Simulation summary

## KIrF$_6$(11$\bar{2}$0) slab (R$\bar{3}$m), 15.2 Å thick layer
r2SCAN meta-GGA results
maximum local spin moment: 1.056 μ_B